Calculated properties

Crystal  Case  Functional  Remark  Result
an isolated pair of neutral Re atoms  lowest electronic state found, head-on collision, by centre-of-mass energy  scalar-relativistic MP2  not checked against measurements; lacks spin-orbit coupling, which matters here; far from CCSD(T), as second order isn't enough  internuclear separation at closest approach for E = 1 eV 1.662 Å; internuclear separation at closest approach for E = 3 eV 1.630 Å; internuclear separation at closest approach for E = 10 eV 1.546 Å; internuclear separation at closest approach for E = 30 eV 1.407 Å
isolated K⁰–K⁰ atom pair  lowest electronic state found, head-on collision, vs. center-of-mass energy  scalar-relativistic r²SCAN  not checked against measurements  internuclear separation at closest approach for E = 1 eV 2.471 Å; internuclear separation at closest approach for E = 3 eV 2.092 Å; internuclear separation at closest approach for E = 10 eV 1.709 Å; internuclear separation at closest approach for E = 30 eV 1.365 Å; internuclear separation at closest approach for E = 100 eV 0.989 Å; internuclear separation at closest approach for E = 300 eV 0.728 Å
free pair of neutral fluorine and gold atoms  lowest electronic state found, head-on collision, vs. center-of-mass energy  scalar-relativistic r²SCAN  not checked against measurements  internuclear separation at closest approach for E = 1000 eV 0.511 Å; internuclear separation at closest approach for E = 3000 eV 0.3476 Å
isolated Li⁰–Li⁰ atom pair  lowest electronic state found, head-on collision, vs. center-of-mass energy  scalar-relativistic LDA  not checked against measurements  internuclear separation at closest approach for E = 1000 eV 0.0861 Å
free pair of neutral nitrogen and potassium atoms  lowest electronic state found, head-on collision, vs. center-of-mass energy  scalar-relativistic Hartree-Fock  not checked against measurements  internuclear separation at closest approach for E = 1 eV 2.103 Å; internuclear separation at closest approach for E = 3 eV 1.778 Å; internuclear separation at closest approach for E = 10 eV 1.303 Å; internuclear separation at closest approach for E = 30 eV 0.984 Å; internuclear separation at closest approach for E = 100 eV 0.749 Å; internuclear separation at closest approach for E = 300 eV 0.545 Å
free pair of neutral rubidium and lead atoms  lowest electronic state found, head-on collision, vs. center-of-mass energy  scalar-relativistic ωB97M-V  not checked against measurements  internuclear separation at closest approach for E = 300 eV 0.984 Å; internuclear separation at closest approach for E = 1000 eV 0.729 Å; internuclear separation at closest approach for E = 3000 eV 0.528 Å
free pair of neutral zirconium and tin atoms  lowest electronic state found, head-on collision, vs. center-of-mass energy  scalar-relativistic CCSD(T)  not checked against measurements; less sure, as one determinant describes the pair poorly  internuclear separation at closest approach for E = 3 eV 1.985 Å; internuclear separation at closest approach for E = 10 eV 1.780 Å; internuclear separation at closest approach for E = 3000 eV 0.494 Å
free pair of neutral tellurium and iodine atoms  lowest electronic state found, head-on collision, vs. center-of-mass energy  scalar-relativistic ωB97M-V  not checked against measurements  internuclear separation at closest approach for E = 1000 eV 0.748 Å; internuclear separation at closest approach for E = 3000 eV 0.536 Å
free pair of neutral beryllium and tin atoms  lowest electronic state found, head-on collision, vs. center-of-mass energy  scalar-relativistic r²SCAN  not checked against measurements  internuclear separation at closest approach for E = 1000 eV 0.3686 Å; internuclear separation at closest approach for E = 3000 eV 0.2299 Å
an isolated pair of neutral Si and Kr atoms  lowest electronic state found, head-on collision, by centre-of-mass energy  scalar-relativistic ωB97M-V  not checked against measurements  internuclear separation at closest approach for E = 1000 eV 0.508 Å; internuclear separation at closest approach for E = 3000 eV 0.3317 Å
free pair of neutral calcium and iron atoms  lowest electronic state found, head-on collision, vs. center-of-mass energy  scalar-relativistic MP2  not checked against measurements; less sure, as one determinant describes the pair poorly  internuclear separation at closest approach for E = 1 eV 1.938 Å
free pair of neutral silicon and silver atoms  lowest electronic state found, head-on collision, vs. center-of-mass energy  scalar-relativistic Hartree-Fock  not checked against measurements  internuclear separation at closest approach for E = 1000 eV 0.536 Å; internuclear separation at closest approach for E = 3000 eV 0.3643 Å